GaNi3RuY4 [#8] | HSEsol (remark: doubtful: it includes the strain energy of another functional's geometry) | E_mix (ref. Y4Ni4Ga and Y4Ru4Ga, both C2/m): -20.11 meV/atom